Calculated properties

In4 S1 Se3 (space group No. 156) was studied in PBE+D3(BJ), where its hole conductivity effective mass (directional harmonic mean) equals 0.146 m_0.
Within LDA, Al4 As3 P1 (space group No. 25) (+1% (001) biaxial strain) is found to have a hole conductivity effective mass (directional harmonic mean) of 0.264 m_0.
Within GGA-PBEsol, LaSc2S4I (space group P4/mmm) is found to have a hole conductivity effective mass (directional harmonic mean) of 0.609 m_0, a GH of 14.51 GPa, a polycrystalline Young's modulus (Hill) of 39.97 GPa, an elastic stiffness coefficient c11 of 88.82 GPa and an elastic stiffness coefficient c12 of 56.06 GPa.
Al1 Ga3 O6 (space group No. 146) (-1.5% (0001) biaxial strain) was studied in GGA-PBE, where its hole conductivity effective mass (directional harmonic mean) equals 1.400 m_0, its strain-induced change in total energy equals 6.761 meV per atom and its mean biaxial stress (tension positive) equals -7.207 GPa.
Ga4 In4 S1 Se7 (space group No. 156) was studied in revPBE+D3(BJ), where its hole conductivity effective mass (directional harmonic mean) equals 0.441 m_0.
Within GGA-PBE, Bi4 O8 Pb1 Sr1 (space group No. 38) is found to have a hole conductivity effective mass (directional harmonic mean) of 1.030 m_0.
La2 Mg1 O4 (space group No. 139) (uniaxial strain ε = +0.8% along [110]) was studied in PBE+rVV10L (remark: doubtful), where its hole conductivity effective mass (directional harmonic mean) equals 1.786 m_0.
bütschliite K2CaC2O6 (-1.5% (0001) biaxial strain) was studied in PBEsol+D3, where its hole conductivity effective mass (directional harmonic mean) equals 2.086 m_0.
Al2 In1 N4 Sc1 (space group No. 160) was studied in GGA-PBEsol, where its hole conductivity effective mass (directional harmonic mean) equals 0.692 m_0.
Within LAK, ScAlN2 (space group P3m1) is found to have a hole conductivity effective mass (directional harmonic mean) of 3.024 m_0.
S4 Sn1 Ti1 (space group No. 119) was studied in GGA-PBE, where its hole conductivity effective mass (directional harmonic mean) equals 1.161 m_0.
Mo2 Se3 Te1 (space group No. 164) was studied in r²SCAN+D3(BJ) (remark: doubtful: the gap is so narrow that the bands may be inverted), where its hole conductivity effective mass (directional harmonic mean) equals 1.708 m_0.